First-principles data

Ba2Zn4GaSi3 in P-4m2 by r2SCAN → formation energy -0.34 eV per atom